Computed values

L10 NiFe(110) (8.7 Å film) was studied in r²SCAN, where its total magnetic moment per atom equals 1.80 μB/atom.

Within r²SCAN, intermetallic FeCo<sub>4</sub>Ga<sub>5</sub> [P4/mmm] is found to have a total magnetic moment per atom of 0.20 μB/atom.

Within GGA-PBEsol, a (010)-oriented film of manganese rhodium germanide Mn<sub>2</sub>Rh<sub>3</sub>Ge (about 13 Å thick (on the ordered crystal's own axes)) is found to have a total magnetic moment per atom of 1.42 μB/atom.

intermetallic MnFe<sub>2</sub>Ni(100) [I4/mmm] (3.5 Å film) was studied in HISS, where its total magnetic moment per atom equals 3.06 μB/atom.